crystal & symmetry & system & functional & remark & result \\
\hline
perovskite SrTiO3 with 1 Hf for Ti in 8 formula units & - & stress-free, space group R3, pseudocubic axes a ≤ b ≤ c & r2SCAN+rVV10 & this method missed its lab check; the cell is polar, so this may be a frozen ferroelectric's response; omits the quantum motion that keeps real SrTiO3 non-polar & frequency of the soft mode polarized along a 57 1/cm; soft-mode frequency (E ∥ b) 57 1/cm; soft-mode frequency along the c axis 57 1/cm; ratio of the soft-mode dielectric strength to the ionic permittivity along a 0.11; Δε$_{soft}$/ε$_{ion}$ along b 0.11; proportion of the ionic dielectric response along c arising from the soft phonon 0.11 \\
the reaction TiBr4(g) + 7/2 [AlCl3]2(g) + 13/2 H2(g) → Al3Ti(s) + 4 AlBrCl2(g) + 13 HCl(g) & - & - & r2SCAN+rVV10//rev-vdW-DF2 & this method missed its lab check, putting depositions too far uphill & reaction energy (electronic) 17.80 eV; ΔG at 200 °C with each gas at 1 bar 13.13 eV; ΔG at 300 °C with each gas at 1 bar 12.20 eV; ΔG at 400 °C with each gas at 1 bar 11.28 eV \\
monoclinic HfO2 & P21/c & Br on O's site, on the O site with 3 Hf neighbours at a mean 2.08 Å, net spin 1 μB at charge +4 and 0 μB at charge +3 & DD-r2SCAN + one-dimensional multiphonon theory with HSE06 coupling & it has rearranged away from the named sites; one charge is never the lowest (negative U); the host also self-traps holes; the repulsion is overstated; such values missed their lab check badly, and real capture can be far faster & hole capture cross section by direct multiphonon emission at 300 K for the defect in charge state +3 1.8e-23 cm² \\
single gas-phase pair of neutral Mn and Rb atoms & - & lowest electronic state found, positive if the Rb end is positive & scalar-relativistic r2SCAN & - & dipole moment μ at an interatomic distance of 0.6 Å 2.65 D; dipole moment μ at an interatomic distance of 0.7 Å 2.25 D; dipole moment μ at an interatomic distance of 0.8 Å 0.68 D; dipole moment μ at an interatomic distance of 0.9 Å 0.19 D; dipole moment μ at an interatomic distance of 1 Å 0.11 D; dipole moment μ at an interatomic distance of 1.1 Å -0.54 D \\